First-principles data

cobalt phosphosulfide (CoPS) (P21/c, #14), (100) facet, 10.7 Å thick film by r2SCAN → surface energy σ 0.77 J m⁻²
InSnBr3 (R3c, #161), (11-20) facet, 11.9 Å thick film by PET-OMAD-S (machine-learned potential) (remark: doubtful: the cells may differ in a second way, such as a distortion that only some of them made, so their differences needn't come from the stated change) → surface energy σ 0.11 J m⁻²
In2Al3As3Sb2 (Imm2, #44), V_Sb^{0} defect (next to 4 In), 50-atom host supercell, chemical potentials taken from the elemental phases by AM05 (remark: doubtful: it includes the strain energy of another functional's geometry) → ΔE_f 0.93 eV
Ba2Au3InGa4 (P-4m2, #115), Ga_Au^{0} defect (4-fold site), periodic cell with 30 atoms by LDA → mean density of states in a window of roughly ±0.4 eV centred on E_F 0.474 states/eV per atom
Ti2NbRu3, (110) film, about 9 Å thick ({110} on the underlying cubic axes), with Ir for the outermost Ru by PBEsol → E_vac − E_F 4.53 eV
MnCo4Al5 (P4/mmm), (110) surface, 6.0 Å film by optPBE-vdW → calculated energy band gap 0.00 eV
Ru2Al3 (I4/mmm), Ga substituting for Ru, 1 in 18 by r2SCAN+SOC (remark: doubtful) → ΔE_sub 1.62 eV
MgZr2Sn (I4/mmm, #139) by r2SCAN+D3(BJ)-ATM+SOC → ΔE_f -0.39 eV atom⁻¹
Cd4SSe3 (C2/m, #12), V_Se^{0} defect (site 1 of 2), periodic cell with 32 atoms by HSE06 → mean density of states in a window of roughly ±0.4 eV centred on E_F 0.103 states/eV per atom
TaWS3Se (Cm, #8), 2D sheet, 3-layer slab by vdW-DF-cx (remark: doubtful) → E_vac − E_F 5.92 eV
BaNiSe2O8 (R-3, #148), V_O^{0} defect (3-fold site), 36-atom host supercell, chemical potentials taken from the elemental phases by r2SCAN+rVV10 → ΔE_f 1.26 eV
Cd4MnS4Se (I-4) by PBEsol → max. atomic spin moment m_s 4.128 Bohr magnetons
Ba3CaTe4 (Cmmm, #65), Ca_Ba^{0} defect (site 2 of 2), 32-atom host supercell, chemical potentials taken from the elemental phases by BEEF-vdW (remark: doubtful: it includes the strain energy of another functional's geometry) → ΔE_f 0.32 eV
KReF6 (Fm-3m, #225) by SevenNet-0 (machine-learned potential) → ΔE_f -2.38 eV atom⁻¹
RbNa2TaSe4 (I-42m), (100) surface, 11.3 Å film by BEEF-vdW → electron affinity 4.04 eV
RbAgI2 (I-4m2), (100) surface, 6.7 Å film by SevenNet-0 (machine-learned potential) (remark: doubtful: the cell's symmetry or starting geometry may have kept it from a lower structure) → surface energy σ 0.18 J m⁻²